At the r2SCAN level, the point defect Co_Al× (site 1 of 2) in IrCo5Al2 in Amm2 (supercell of 32 atoms) shows an average outward breathing displacement of the defect's nearest neighbours of -0.043 angstrom and a largest displacement of a host atom of 0.080 angstrom.

According to MACE-MPA-0 (machine-learned potential), Cu substituting for Pt (site 2 of 3) in Pt3Al in P4/mbm (1 in 24) has a ΔE_sub of 0.28 eV.

At the PBEsol level, a CrZn4(110) slab in I4/m (thickness t = 8.4 Å) shows a near-Fermi-level density of states (DOS, window half-width ≈ 0.2 eV) of 0.384 states/eV per atom and a largest on-site spin moment of 3.159 Bohr magnetons.

According to LDA, Os5Ru4As6 in R3 (remark: doubtful: it includes the strain energy of another functional's geometry) has a mixing energy relative to Ru3As2 and Os3As2 in the P-3m1 structure of 1.127 meV per atom.

At the r2SCAN level, Cd substituting for Mg in Mg3Ir2CuIn3 in P-62m (1 in 9) shows a ΔE_sub of 0.74 eV.

At the r2SCAN level, BaFeRhAs2 in I-4m2 shows an atomic volume of 20.6 Å^3/atom.

According to PBEsol+DMFT, a slab cut parallel to the (100) plane of Y2RhNiAl (roughly 8 angstroms thick, using the ordered phase's crystallographic axes, outermost aluminum atoms replaced by gallium) has a maximum dynamically screened moment of a d shell in the paramagnetic state of 0.057 Bohr magnetons, a largest unscreened (instantaneous) d-shell local moment of 1.181 Bohr magnetons and a quasiparticle mass enhancement of 1.077.

According to PBEsol, Zr substituting for La in SrLaY2Co in P2/m (1 in 6) has a ΔE_sub of 0.53 eV.

At the PBEsol level, Sn2Ge8SeS5Te4 in Amm2 shows an atomic volume of 23.7 Å^3/atom.

At the HSEsol+SOC level, a Sr2Cu3Al6(10-10) slab in P-62m (thickness t = 6.7 Å) shows a calculated band gap Eg of 0.00 eV.

According to r2SCAN, a CrSnO4(100) slab in I-4m2 (thickness t = 7.6 Å) has a mean nearest-neighbour (NN) spacing of 1.885 angstrom, a distance between the top and bottom atomic planes of the slab of 6.556 angstrom and a minimum distance between any two atoms of 1.692 angstrom.

According to LDA, Sb2AsTeS in C2/m (remark: doubtful: it includes the strain energy of another functional's geometry) has a mixing energy relative to Sb2AsS2 and Sb2AsTe2 in the C2/m structure of 8.212 meV per atom.

According to r²SCAN+SOC, a Sc5Sb4Se(100) slab in Immm (thickness t = 8.1 Å) has a WF of 3.90 eV.

According to SCAN+rVV10, the point defect V_N× in Fe7GaN2 in Fm-3m (relative to the pure elements, supercell of 40 atoms) (remark: doubtful: it includes the strain energy of another functional's geometry) has a formation enthalpy of 1.20 eV.

At the PBEsol level, a neutral In vacancy (site 2 of 3) in ScIn3S6 in P21/m (40-atom cell) (remark: doubtful) shows a net spin magnetisation per cell of 0.333 Bohr magnetons and a largest on-site spin moment of 0.095 Bohr magnetons.

According to PBEsol, a (110) film of MgRuGa (about 14 Å thick) has a cell length a of 4.494 angstrom, a cell parameter along the b axis of 9.029 angstrom, a mean nearest-neighbour (NN) spacing of 2.568 angstrom and a height difference Δz between the highest and lowest atoms of 11.39 angstrom.

At the PBEsol level, the (11-20) surface of Sc4GaGeC2 in P-6m2 (6.5 Å film) shows an E_surf of 1.44 J m-2.

At the PBEsol level, LiBa2AlS4 in P21/m shows an average electron effective mass of 0.48 m₀.

According to HSE06, a neutral Te vacancy (site 4 of 4) in CdZn6Se3Te4 in R3m (42-atom cell) has a calculated largest gap near EF of 0.719 eV and a calculated gap between the highest occupied and lowest unoccupied levels of 0.719 eV.

According to PBEsol, a slab cut parallel to the (0001) plane of CrAl3 (approximately 9 Å thick, with Zn on the outermost Al sites) has a magnetic moment per atom of 0.80 Bohr magnetons per atom.

At the LDA level, a neutral Pd vacancy in ZrPdIn5 in P4/mmm (28-atom cell) shows a near-Fermi-level density of states (DOS, window half-width ≈ 0.4 eV) of 0.500 states/eV per atom.

According to r2SCAN, Cr substituting for V in Ti5VN3 in Cmmm (1 in 4) (remark: doubtful) has a largest on-site spin moment of 1.937 Bohr magnetons.

At the PBEsol level, the (001) surface of Ti5Ru6Al in Immm (19.3 Å film) shows a WF of 4.67 eV.

According to PET-MAD-S 1.6 (machine-learned potential), Ta2WAl in P4/mmm has an enthalpy of formation of -0.13 eV per atom.

According to r²SCAN+SOC, VWCr2 in P4/mmm has a near-Fermi-level density of states (DOS, window half-width ≈ 0.4 eV) of 0.592 states/eV per atom.

At the r2SCAN level, a neutral S-on-P antisite in KNa2PO3S in Cm (32-atom cell, from the pure elements) shows a formation enthalpy of 5.03 eV.

At the HSE06 level, a TaCrAlC(10-10) slab in P6_3mc (thickness t = 7.7 Å) (remark: doubtful: it includes the strain energy of another functional's geometry) shows an E_surf of 1.88 J m-2.

At the r2SCAN level, a neutral Li interstitial in MgCd2SeTe2 in C2 (24-atom cell, from the pure elements) shows a formation enthalpy of -0.05 eV.

At the SevenNet-0 (machine-learned potential) level, Ta6InSn in Pm-3 shows an enthalpy of formation of 0.01 eV per atom.

According to r2SCAN, the point defect V_K× (site 1 of 2) in KSe in P-62m (supercell of 36 atoms) has an average outward breathing displacement of the defect's nearest neighbours of 0.115 angstrom and a largest displacement of a host atom of 0.191 angstrom.

According to HSE12s, Ba3Ti2MoO9 in P-3m1 has a near-Fermi-level density of states (DOS, window half-width ≈ 0.4 eV) of 0.267 states/eV per atom.

At the PBEsol level, a BiSO(100) slab in I4/mmm (thickness t = 5.9 Å) shows a WF of 4.14 eV.